* fluorinated (111) surface of cubic bixbyite In$_{2}$O$_{3}$ with 3.4 bridging F atoms per nm², O atom (in C5H7O2; bonded to C, and to In of the surface; one of 2 alike) of reacted acetylacetone (enol) (split into C5H7O2 (on In) and H (on O)), coverage = 0.56/nm2: HSE06 ΔSCF on r2SCAN+rVV10 geometries (remark: not checked against measurements; other products may be lower) core-level shift (CLS) of O 1s with respect to O bound to C in the free acetylacetone molecule -0.39 eV